| Formula | Symmetry | Method | Shear modulus [GPa] | Young's modulus [GPa] |
|---|---|---|---|---|
| Ti3Ni5B2 | P4/mbm | DFT (r2SCAN) | 73 | 195 |
| OsSbTe | P2$_{1}$/c, #14 | r2SCAN+rVV10 | 89 | 218 |
| NaCoF$_{3}$ | Cmcm, #63 | r2SCAN+U | 30 | 80 |
| AlO(NO$_{3}$) | I-4, #82 | r2SCAN+rVV10 | 20 | 48 |
| KNbSe$_{2}$ | P2$_{1}$/m, #11 | r2SCAN+rVV10 | 34 | 86 |
| Fe$_{4}$CoPt$_{3}$ | P4/mmm, #123 | DFT (r2SCAN) | 64 | 174 |
| pyrochlore Lu$_{2}$V$_{2}$O$_{7}$ | Fd-3m, #227 | DFT (r2SCAN) | 99 | 258 |
| tetragonal BiCoO3 | P4mm | DFT (r2SCAN) | 41 | 106 |
| LuSc$_{3}$C$_{3}$ | R3c, #161 | DFT-PBEsol | 68 | 171 |
| Mo$_{2}$Si$_{2}$O$_{7}$ | C2/m, #12 | r2SCAN+U | 73 | 193 |
| NbNiSi | Pnma, #62 | DFT (r2SCAN) | 104 | 270 |
| Be$_{4}$Si$_{2}$BPN$_{8}$ | P1, #1 | DFT (r2SCAN) | 208 | 490 |
| Ni$_{3}$AlSi$_{2}$ | P6/mmm, #191 | DFT (r2SCAN) | 96 | 244 |
| Ta$_{2}$TcC$_{2}$ | P4/nmm, #129 | DFT (r2SCAN) | 192.6 | 482 |
| Fe$_{3}$RuO$_{6}$ | Ia-3, #206 | r2SCAN+U | 72 | 194 |
| Y$_{2}$ScAlO$_{6}$ | P2$_{1}$/c, #14 | DFT (r2SCAN) | 105 | 267 |
| K$_{2}$Cu$_{4}$Co$_{2}$S$_{5}$ | I4/mmm, #139 | DFT (r2SCAN) | 25 | 64 |
| Fe8V7O24 | P1 | r2SCAN+U | 80 | 211 |
| MgNiO$_{3}$ | R-3, #148 | DFT (r2SCAN) | 102 | 258 |
| PbY$_{2}$ZrO$_{6}$ | C2, #5 | DFT (r2SCAN) | 68 | 173 |
| Li$_{2}$Mn$_{4}$FeAlO$_{8}$ | Cc, #9 | r2SCAN+U | 35 | 93 |
| Mn$_{3}$Cu$_{3}$GaGe | Amm2, #38 | DFT (r2SCAN) | 42 | 110 |
| TlSbTe2 | R-3m | r2SCAN+rVV10 | 21.7 | 54.2 |
| Rb4Fe3GaO8 | Cc | r2SCAN+U | 28 | 71 |